Calculated properties

## LiMnRe$_{3}$O$_{12}$ (space group #146)
r2SCAN+U results
magnetic moment per atom: 0.00 μB per atom

## AlCrO$_{3}$ (space group #161)
r2SCAN+rVV10 results
largest local moment: 2.44 μB
spontaneous magnetization: 0.77 T
energy gain of the FM state over the most stable alternative spin configuration: 7 meV per magnetic atom

## Ba$_{2}$AgSb (space group #225)
r2SCAN+rVV10 results
formation energy: -0.86 eV/atom

## Rb2CuGaI6 (space group P1)
r2SCAN+rVV10 results
magnetic moment per atom: 0.00 μB per atom

## NaBiF6 (space group R-3, #148)
HSE06 results
calculated bandgap energy: 5.37 eV

## Tl2CrCl4 (space group I4/mmm)
r2SCAN results
crystallographic density D$_{x}$: 5.14 g cm⁻³
E$_{coh}$: 3.13 eV/atom

## Tl$_{3}$VO$_{4}$ (space group #173)
PBE results
cell volume per atom: 25.9 A^3/atom

## Na$_{4}$Mn$_{3}$O$_{8}$ (space group #22)
r2SCAN+U results
calculated minimum vertical gap between the valence and conduction bands: 0.85 eV